Computed values

Pb [Fm-3m] | vdW-DF2 | K0 32 GPa [lab value: bulk modulus 46 GPa (293 K)]